Computed values

* Y2PtSn (P21/m): r²SCAN imaginary part of the interband dielectric function at 3 eV 7.8, imaginary part of the interband dielectric function at 5 eV 9.9
* Sr₅Cu₂N₄ (P4/ncc, no. 130): r²SCAN shifted to the HSE06 gap refractive index for 589 nm light polarised normal to the c axis 2.29, refractive index at 589 nm for light polarized along c 3.22